[r²SCAN+rVV10] initially bare Cu(100), after adsorbing 23.7 F per nm², 1.01 nm² cell (remark: a rebuilt layer, which a real surface needn't reach): mean q_Bader of added F (bound to 3 Cu, at least one of them > 0.6 Å above the F) = -0.73 e, average F-Cu bond length for added F bonded to 3 Cu (at least one of them more than 0.6 Å above the F) = 2.071 Å
[r²SCAN+rVV10] Cl-covered Co(0001) at a coverage of 19.0 Cl atoms/nm², starting from the clean surface, A = 0.63 nm² per surface cell (remark: a lower structure may exist; a rebuilt layer, which a real surface needn't reach): mean net atomic charge (Bader) of added Cl with 2 Co neighbors = -0.57 e, mean Cl-Co bond length for added chlorine bonded to 2 Co = 2.284 Å
[r²SCAN+rVV10] Br-covered Rh(111) at a coverage of 5.4 Br atoms/nm², starting from the clean surface, A = 0.75 nm² per surface cell (remark: r2SCAN+rVV10's magnetism here may be an artefact): average Bader charge of added Br at an fcc hollow site, bonded to 3 Rh = -0.30 e, mean bonded Br–Rh interatomic distance for added bromine occupying an fcc hollow and attached to 3 Rh = 2.566 Å
[r²SCAN+rVV10] hydroxylated monoclinic ZrO2(001), with 7.5 bridging OH per nm², after replacing 3.7 OH per nm² by F, 1.07 nm² cell: mean net atomic charge (Bader) of added F with 2 Zr neighbors = -0.77 e, mean F-Zr bond length for added fluorine bonded to 2 Zr = 2.146 Å
[r²SCAN+rVV10] hydroxylated rutile SnO2(110) bearing 4.7 terminal and 4.7 bridging OH nm⁻², in which Br has replaced 7.0 OH nm⁻², A = 1.29 nm² per surface cell (remark: sensitive to the slab's thickness): mean net atomic charge (Bader) of added Br with 1 Sn neighbors = -0.51 e, mean Br-Sn bond length for added bromine bonded to 1 Sn = 2.534 Å
[r²SCAN+rVV10] initially bare hexagonal La2O3(0001), after adsorbing 1.7 HF per nm², 1.20 nm² cell (remark: a rebuilt layer, which a real surface needn't reach): mean q_Bader of added F (bound to 3 La, at least one of them > 0.6 Å above the F) = -0.85 e, average F-La bond length for added F bonded to 3 La (at least one of them more than 0.6 Å above the F) = 2.572 Å